Computed values

## Lu1 Ru2 Si2 Y1 (space group #99)
DFT-r2SCAN results
density of states within about 0.2 eV of the Fermi level: 0.543 states/eV per atom
Drude plasma energy (mean over directions): 3.431 eV
Drude plasma energy (in the basal plane): 3.473 eV
Drude plasma energy (along c): 3.345 eV
resistivity times mean free path, ρλ (mean over directions): 16.67 10⁻¹⁶ Ω m²
resistivity times mean free path, ρλ (in the basal plane): 16.14 10⁻¹⁶ Ω m²

## In3Al2P4Sb (space group R3m)
DFT-r2SCAN results
energy of formation: -0.39 eV/atom

## AlAsS4 (space group I-4)
DFT-HSE06 results
calculated band gap: 2.78 eV

## Ba2 In1 O6 Ta1 (space group #225)
SevenNet-0 (machine-learned potential) results
volume: 14.8 Å³/atom

## Ag4 Al1 Zn2 (space group #65)
DFT-r2SCAN results
volume: 16.9 Å³/atom

## N2 S1 Sc4 Sn1 (space group #187)
DFT-HSE06 results
calculated band gap: 0.00 eV

## P4 Te3 (space group #166)
DFT-PBEsol results
bulk modulus: 65 GPa

## Cd2 Mn6 V3 Zn1 (space group #65)
SevenNet-0 (machine-learned potential) results
remark: doubtful: it relaxed to a cell whose proportions differ from the given one's by over 8%
volume: 13.9 Å³/atom

## B1 S3 Sc4 (space group #65)
DFT-HSE06 results
volume: 17.0 Å³/atom

## Cu2 Ge1 Hg1 S2 Te2 (space group #42), (010) biaxial strain, ε = -1.6%
r2SCAN+SOC results
volume: 23.6 Å³/atom

## Cu2 Hg1 S1 Se3 Ti1 (space group #8), +4.5% shear, axes [001] and [010]
DFT-r2SCAN results
lowest optical phonon at the zone centre (negative if imaginary): 34.37 cm⁻¹

## Al3 Ir1 Mg2 (space group #194)
optB86b-vdW results
density of states within about 0.4 eV of the Fermi level: 0.403 states/eV per atom

## N4 Sc2 Ti3 (space group #164)
r2SCAN+rVV10 results
energy of formation: -1.95 eV/atom

## Cu2 Mg1 Se1 Si1 Te3 (space group #8), (001) biaxial strain, ε = +2.25%
PET-MAD-S 1.6 (machine-learned potential) results
remark: without LO-TO splitting
top optical phonon: 359 cm-1

## Ga3 In1 Sb4 (space group #38)
DFT-r2SCAN results
volume: 30.4 Å³/atom

## Cs2SnCl2I2 (space group I4/mmm), +0.8% biaxial strain in the (100) plane
DFT (LDA) results
energy relative to the unstrained cell: 0.678 meV/atom
mean in-plane stress, positive in tension: 0.344 GPa

## B2 Ge1 Sn1 Zr4 (space group #187)
DFT-r2SCAN results
calculated band gap: 0.00 eV

## P1 Rh3 Y1 (space group #107)
DFT-HSE06 results
density of states within about 0.2 eV of the Fermi level: 0.353 states/eV per atom
shear modulus (Hill average): 45.12 GPa
Young's modulus (Hill average): 124.8 GPa
elastic constant C11: 229.3 GPa
elastic constant C12: 121.9 GPa
elastic constant C13: 172.6 GPa

## Al1 Ca1 Ir2 Zr1 (space group #119)
DFT-HSE06 results
elastic constant C33: 214.8 GPa
elastic constant C44: 25.77 GPa
Poisson's ratio (Hill average): 0.383
longitudinal speed of sound in a polycrystal: 4.370 km/s
transverse speed of sound in a polycrystal: 1.905 km/s
elastic Debye temperature: 235.4 K

## CaAl2O4 (space group P21/m), -2.4% uniaxial strain along [100]
DFT-PBEsol results
calculated smallest direct gap: 5.094 eV

## Cu3 Ni1 (space group #225)
OFR2 results
energy of formation: 0.05 eV/atom

## Ga2 In1 N3 (space group #156), (0001) biaxial strain, ε = +1.2%
GFN1-xTB (tight binding) results
energy relative to the unstrained cell: 2.273 meV/atom
mean in-plane stress, positive in tension: 2.059 GPa

## Al1 As1 P1 Sc1 (space group #160), (11-20) biaxial strain, ε = +0.5%
r2SCAN+D3(BJ)-ATM results
volume: 24.3 Å³/atom

## cinnabar-type CdTe, +1% [1-100] uniaxial strain
DFT-r2SCAN results
mean transverse strain: -0.297 %